## Nb4Sr5O15 in P-3c1, #165
r2SCAN0 results
high-frequency dielectric constant: 4.03

## CsCl-type CsBr in Pm-3m, on the r2SCAN+D4 structure
r2SCAN results
high-frequency dielectric constant: 2.89
observed: electronic permittivity 2.78

## cubic double perovskite strontium aluminum niobate
revPBE+D3 results
high-frequency dielectric constant: 4.56

## 1T-ZrS2 in P-3m1
r2SCAN results
high-frequency dielectric constant: 7.53
observed: electronic permittivity 9.23 (in the basal plane, infrared reflectivity)

## cubic BaF2 in Fm-3m
PBE results
high-frequency dielectric constant: 2.34
observed: electronic permittivity 2.15

## barium pentatitanate in P2_1/c, #14
revPBE results
high-frequency dielectric constant: 5.75

## LiMnPO4 in Pnma
revPBE+D3 results
remark: D3 may have made this false
high-frequency dielectric constant: 3.29

## rhombohedral potassium iodate in R3m, #160
BLYP results
high-frequency dielectric constant: 3.14

## defect stannite In2HgTe4
B3LYP results
high-frequency dielectric constant: 8.81
observed: electronic permittivity 8.57 (defect stannite, single crystal, in the basal plane, 300 K, infrared reflectivity)

## zincochromite (zinc chromite)
PBEsol+U results
remark: on the crystal relaxed again in that
high-frequency dielectric constant: 5.12

## cadmium telluride
PBE+D3 results
high-frequency dielectric constant: 8.75
observed: electronic permittivity 7.1 (zincblende, 300 K)

## α-niobium dioxide in I4_1/a, #88
PBE results
high-frequency dielectric constant: 12.8
observed: electronic permittivity 7.4 (low-temperature tetragonal, along c, 298 K, IR reflectance oscillator fit)